formula, case, theory, remark, log10 of the uptake rate on TiSi2(001) over that on SiO2 (150 °C), log10 of the uptake rate on TiSi2(001) over that on SiO2 (250 °C), log10 of the uptake rate on TiSi2(001) over that on SiO2 (350 °C)
clean (001) surface of C54-phase TiSi₂ compared with an amorphous SiO₂ surface bearing 4.1 OH/nm², "initial uptake of dicarbonyl(methylcyclopentadienyl)(nitrosyl)molybdenum with no inhibitor, precursor at 10 Pa", transition-state theory on rev-vdW-DF2//r2SCAN+rVV10 (no better than guessing on published processes), "this method missed its lab check on sticking probabilities; first steps on ideal surfaces, not a film's selectivity; one patch of a glass that a learned potential made; the slab has a lower form; this approach missed its lab check on selectivity; uptake on TiSi2(001) may be too high", 15.3, 13.4, 12.0